First-principles data

[DFT-r2SCAN] Cd5SSeTe3 (Cm): cell volume per atom = 31.7 Å³/atom
[rVV10] CoAsS4 (C2/m): E_form = -0.31 eV per atom
[DFT-r2SCAN] intermetallic Ag3In (P-6m2) (remark: without LO-TO splitting): top zone-centre optical mode = 164 cm⁻¹
[DFT (LDA)] CsSiTe3 (P-1) (remark: doubtful: it relaxed to a cell whose proportions differ from the given one's by over 8%): lowest zone-center optical phonon frequency (negative if imaginary) = 41.50 cm⁻¹